First-principles data

hydroxylated α-Al₂O₃(0001) surface with 15.3 bridging OH groups per nm², Zr atom (bonded to 4 I, and to 3 O of the surface) of intact adsorbed ZrI4, adsorbed at a surface density of 0.73 × 10¹⁴ per cm²
functional: r²SCAN+rVV10
shortest bond length Zr-I: 2.87 Å
longest bond length Zr-I: 2.97 Å
shortest bond length Zr-O (to the surface): 2.24 Å
longest bond length Zr-O (to the surface): 2.31 Å
height above the adsorbate-free surface's top heavy atom: 1.8 Å